Computed values

Crystal	Space group	Case	Theory	Remark	Result
monoclinic BiSbTe3	P2/m	Ag_{Bi}, ordered alloy, chemical potentials referenced to the elemental phases	HSE06 hybrid DFT	an unsure finite-size correction; not checked against measurements	defect formation enthalpy with the Fermi energy at midgap 0.25 eV; stable charge state q at midgap EF -2 e; energy of formation for net charge -2 with the electron chemical potential at the VBM 0.89 eV
cubic ordered Ga0.25Al0.75P	P-43m	As_{Al}, ordered alloy, chemical potentials referenced to the elemental phases	r²SCAN with HSE06 band edges	not checked against measurements	defect formation enthalpy with the Fermi energy at midgap 3.00 eV; stable charge state q at midgap EF 1 e
monoclinic ordered Sc0.125Al0.875N	Cm	Gd_{Al}, ordered-alloy cell, site 2a, N coordination number 4, mean distance to these N atoms 1.91 Å, with elemental reference states as the atomic chemical potentials	HSE06 hybrid DFT	the guest's 4f shell is frozen; not checked against measurements	defect formation enthalpy with the Fermi energy at midgap 1.33 eV; stable charge state q at midgap EF 0.00 e; energy of formation for net charge 0 with the electron chemical potential at the VBM 1.33 eV
rhombohedral Bi2Se3	R-3m	interstitial P, in the growth that favours it most, with chemical potentials relative to the elements of 0 eV for P	r²SCAN+rVV10 with HSE06 band edges	a lower state may be missing; not checked against measurements	defect formation enthalpy with the Fermi energy at midgap 1.51 eV
MgAl2O4 spinel	-	Pd_{Al}, each chemical potential set to the energy per atom of the pure element	HSE06 hybrid DFT	a hybrid suits this metal reservoir poorly; not checked against measurements	defect formation enthalpy with the Fermi energy at midgap 7.64 eV; stable charge state q at midgap EF 0.00 e; energy of formation for net charge +1 with the electron chemical potential at the VBM 4.65 eV; energy of formation for net charge 0 with the electron chemical potential at the VBM 7.64 eV; energy of formation for net charge -1 with the electron chemical potential at the VBM 11.39 eV; energy of formation for net charge -2 with the electron chemical potential at the VBM 16.96 eV
tetragonal ordered In0.5Al0.5P	P-4m2	Gd_{In}, each chemical potential set to the energy per atom of the pure element	HSE06 hybrid DFT	the guest's 4f shell is frozen; not checked against measurements	defect formation enthalpy with the Fermi energy at midgap -1.03 eV; stable charge state q at midgap EF 0.00 e; energy of formation for net charge 0 with the electron chemical potential at the VBM -1.03 eV
InSb	-	Re_{In}, each chemical potential set to the energy per atom of the pure element	r²SCAN+rVV10 with HSE06 band edges	an unsure finite-size correction; not checked against measurements	defect formation enthalpy with the Fermi energy at midgap 3.60 eV; stable charge state q at midgap EF 0.00 e
cubic ordered Ga0.75Al0.25P	P-43m	vanadium dopant on a Ga site, ordered alloy, chemical potentials referenced to the elemental phases	r²SCAN with HSE06 band edges	not checked against measurements	defect formation enthalpy with the Fermi energy at midgap 0.73 eV; stable charge state q at midgap EF 0.00 e